With r2SCAN+rVV10, we obtain for Zn4(P2S6)3 in C2/m a ratio of bulk modulus to shear modulus of 2.12, a P-wave velocity VP of 3.40 km/s, a shear-wave speed cs of 1.83 km/s, an average speed of sound of 2.04 km/s, a Debye characteristic temperature of 216 K and a lower limit of lattice thermal conductivity of 0.50 W/m·K.
With r2SCAN meta-GGA, we obtain for Y6PtSe3S2 in C2/m (remark: metallic, and in good metals electrons carry most of the heat) a ratio of bulk modulus to shear modulus of 1.81, a P-wave velocity VP of 4.77 km/s, a shear-wave speed cs of 2.69 km/s, an average speed of sound of 2.99 km/s, a Debye characteristic temperature of 312 K and a lower limit of lattice thermal conductivity of 0.69 W/m·K.
Calculations on gold(I) iodide (AuI) in P42/ncm with r2SCAN+rVV10 yield a ratio of bulk modulus to shear modulus of 2.27, a P-wave velocity VP of 1.84 km/s, a shear-wave speed cs of 0.97 km/s, an average speed of sound of 1.08 km/s, a Debye characteristic temperature of 102 K and a lower limit of lattice thermal conductivity of 0.21 W/m·K.
With r2SCAN meta-GGA, we obtain for TmZnSn2 in P4/nmm (remark: metallic, and in good metals electrons carry most of the heat) a ratio of bulk modulus to shear modulus of 2.10, a P-wave velocity VP of 3.62 km/s, a shear-wave speed cs of 1.96 km/s, an average speed of sound of 2.18 km/s, a Debye characteristic temperature of 230 K and a lower limit of lattice thermal conductivity of 0.53 W/m·K.
With r2SCAN+U, we obtain for Ca2CoPdO5 in Cmc21 a ratio of bulk modulus to shear modulus of 2.43, a P-wave velocity VP of 6.02 km/s, a shear-wave speed cs of 3.10 km/s, an average speed of sound of 3.47 km/s, a Debye characteristic temperature of 457 K and a lower limit of lattice thermal conductivity of 1.3 W/m·K.
With r2SCAN meta-GGA, we obtain for Ni9SnSi2 in P4/mmm (remark: metallic, and in good metals electrons carry most of the heat) a ratio of bulk modulus to shear modulus of 2.11, a P-wave velocity VP of 6.38 km/s, a shear-wave speed cs of 3.44 km/s, an average speed of sound of 3.84 km/s, a Debye characteristic temperature of 512 K and a lower limit of lattice thermal conductivity of 1.5 W/m·K.
Calculations on LaAuO in R-3m with r2SCAN meta-GGA yield a ratio of bulk modulus to shear modulus of 2.70, a P-wave velocity VP of 3.74 km/s, a shear-wave speed cs of 1.87 km/s, an average speed of sound of 2.09 km/s, a Debye characteristic temperature of 225 K and a lower limit of lattice thermal conductivity of 0.54 W/m·K.
Calculations on Gd3CdAlS7 in P63 with r2SCAN meta-GGA yield a ratio of bulk modulus to shear modulus of 1.77, a P-wave velocity VP of 4.42 km/s, a shear-wave speed cs of 2.51 km/s, an average speed of sound of 2.79 km/s, a Debye characteristic temperature of 298 K and a lower limit of lattice thermal conductivity of 0.67 W/m·K.
With r2SCAN meta-GGA, we obtain for CuCoZrS4 in Imma a ratio of bulk modulus to shear modulus of 2.49, a P-wave velocity VP of 5.76 km/s, a shear-wave speed cs of 2.94 km/s, an average speed of sound of 3.30 km/s, a Debye characteristic temperature of 375 K and a lower limit of lattice thermal conductivity of 0.95 W/m·K.
With r2SCAN meta-GGA, we obtain for cadmium metagermanate (CdGeO3) in C2/c a ratio of bulk modulus to shear modulus of 2.67, a P-wave velocity VP of 5.22 km/s, a shear-wave speed cs of 2.61 km/s, an average speed of sound of 2.93 km/s, a Debye characteristic temperature of 370 K and a lower limit of lattice thermal conductivity of 1.0 W/m·K. In experiments on CdGeO3 (garnet), the longitudinal speed of sound is 5.77 km/s (polycrystal, sample density 6.50 g/cm3). In experiments on CdGeO3 (phase not stated), the transverse speed of sound is 2.44 km/s (polycrystal, complex structure, not garnet, bulk density 5.71 g/cm3).
With r2SCAN meta-GGA, we obtain for La2In in P-6m2 (remark: metallic, and in good metals electrons carry most of the heat) a ratio of bulk modulus to shear modulus of 2.14, a P-wave velocity VP of 3.19 km/s, a shear-wave speed cs of 1.71 km/s, an average speed of sound of 1.91 km/s, a Debye characteristic temperature of 177 K and a lower limit of lattice thermal conductivity of 0.36 W/m·K.
Calculations on Fe2Sb in P4/nmm with r2SCAN meta-GGA (remark: metallic, and in good metals electrons carry most of the heat) yield a ratio of bulk modulus to shear modulus of 2.03, a P-wave velocity VP of 4.41 km/s, a shear-wave speed cs of 2.41 km/s, an average speed of sound of 2.68 km/s, a Debye characteristic temperature of 315 K and a lower limit of lattice thermal conductivity of 0.80 W/m·K.